| crystal | space group | system | theory | result |
|---|---|---|---|---|
| Ta₃Tl intermetallic | P4/mmm | P = 4.5 GPa | r2SCAN | electronic density of states near the Fermi level (within about 0.2 eV) 0.490 states/eV per atom; average Fermi velocity 4.159 10⁵ m/s |
| vanadium monosulfide | Pnma | +2.25% shear, axes [001] and [100] | HISS | electronic density of states near the Fermi level (within about 0.2 eV) 0.322 states/eV per atom; E(ε) − E(0) 1.951 meV atom⁻¹; tangential stress 2.123 GPa |
| TiTa₃Nb₂C₃ (titanium tantalum niobium carbide) | P3m1 | - | OFR2 | electronic density of states near the Fermi level (within about 0.2 eV) 0.481 states/eV per atom |
| Na₃Pd intermetallic | I4/mmm | - | r2SCAN | electronic density of states near the Fermi level (within about 0.2 eV) 0.350 states/eV per atom; average Fermi velocity 6.693 10⁵ m/s |
| θ-Al2Cu | I4/mcm | - | LDA | electronic density of states near the Fermi level (within about 0.2 eV) 0.335 states/eV per atom |
| TaCu intermetallic | Cmmm | in the unit cell of TaAl | WC | electronic density of states near the Fermi level (within about 0.2 eV) 0.896 states/eV per atom; average Fermi velocity 5.096 10⁵ m/s; directionally averaged bare plasma frequency 6.647 eV; directionally averaged resistivity–mean free path product 6.546 10⁻¹⁶ Ω m² |
| SrZn₂GaGe (strontium zinc gallium germanide) | I4mm | - | LAK | electronic density of states near the Fermi level (within about 0.2 eV) 0.226 states/eV per atom |
| GaSnSe3 | P-31m | +1.5% biaxial strain in the (0001) plane, other dimensions held | PBEsol+D3 | electronic density of states near the Fermi level (within about 0.2 eV) 0.114 states/eV per atom |
| NiTeSe | P3m1 | in the unit cell of PdTeSe | r2SCAN | electronic density of states near the Fermi level (within about 0.2 eV) 0.494 states/eV per atom; average Fermi velocity 4.669 10⁵ m/s; directionally averaged bare plasma frequency 3.911 eV; basal-plane Drude plasma energy ħω_p 4.043 eV; bare c-axis plasma frequency ωp,c 3.631 eV; directionally averaged resistivity–mean free path product 18.10 10⁻¹⁶ Ω m² |
| CdIn₅ intermetallic | P4/mmm | - | PBEsol | electronic density of states near the Fermi level (within about 0.2 eV) 0.454 states/eV per atom |
| Ba₂PtAu intermetallic | Amm2 | P = 1.5 GPa | LDA | electronic density of states near the Fermi level (within about 0.2 eV) 0.538 states/eV per atom; average Fermi velocity 5.255 10⁵ m/s |
| Y2Sc2Si2N | I4/mmm | on the lattice of Y2Sc2Ge2N | LDA | electronic density of states near the Fermi level (within about 0.2 eV) 0.777 states/eV per atom |
| La₃Ni₂Au intermetallic | P4/mmm | in the unit cell of Y₃Ni₂Au | HSE06 | electronic density of states near the Fermi level (within about 0.2 eV) 0.676 states/eV per atom |
| Hf₂Al intermetallic | P6₃/mmc | - | AM05 | electronic density of states near the Fermi level (within about 0.2 eV) 0.841 states/eV per atom |
| CaTiCu2Ge | I-4m2 | on the lattice of CaTiIr2Ge | r2SCAN | electronic density of states near the Fermi level (within about 0.2 eV) 0.552 states/eV per atom; directionally averaged bare plasma frequency 1.803 eV; basal-plane Drude plasma energy ħω_p 2.041 eV; bare c-axis plasma frequency ωp,c 1.190 eV; directionally averaged resistivity–mean free path product 37.64 10⁻¹⁶ Ω m²; basal-plane ρλ 29.79 10⁻¹⁶ Ω m² |
| Ta₂BeNb₃ intermetallic | R3̄m | - | HSE06 | electronic density of states near the Fermi level (within about 0.2 eV) 0.603 states/eV per atom |